Computed values

| compound | symmetry | case | functional | result |
|---|---|---|---|---|
| Co5NiPt4 | Pmmm, #47 | - | r2SCAN with spin–orbit coupling | orbital magnetic moment of nickel with spins along the b axis 0.044 μ_B |
| Pb4V2O4(Se2O5)(SeO3)4 | Fdd2, #43 | on the r2SCAN structure | G0W0@PBE | theoretical direct band gap 4.19 eV |